First-principles data

1. ordered PtGe0.5Si0.5 (Pmc21), (0 1 0) facet, 18.1 Å slab: WC (remark: doubtful: it includes the strain energy of another functional's geometry) surface energy 1.90 J/m2
2. AuCuIn2O4 (C2/m), (010) surface, 5.0 Å film: GGA-PBEsol surface energy 0.99 J/m2
3. Li3Cl2I (I4/mmm), (1 1 0) facet, 13.7 Å slab: r²SCAN surface energy 0.03 J/m2
4. tetragonal γ-lithium aluminate, (0 0 1) facet, 9.4 Å slab: LDA (remark: doubtful: it includes the strain energy of another functional's geometry) surface energy 1.83 J/m2
5. CrB-type strontium monosilicide, (0 0 1) facet, 10.1 Å slab: SevenNet-l3i5 (machine-learned potential) surface energy 0.59 J/m2
6. TaScB2 (Pmn21), (1 0 0) facet, 6.3 Å slab: GGA-PBEsol surface energy 2.94 J/m2
7. ordered Hf0.5Zr0.5S2 (I-4m2), (1 0 0) facet, 10.1 Å slab: GGA-PBEsol (remark: doubtful: it includes the strain energy of another functional's geometry) surface energy 0.35 J/m2
8. rock-salt rubidium bromide, (0 0 1) facet, 17.0 Å slab: LDA (VWN) (remark: doubtful: it includes the strain energy of another functional's geometry) surface energy 0.15 J/m2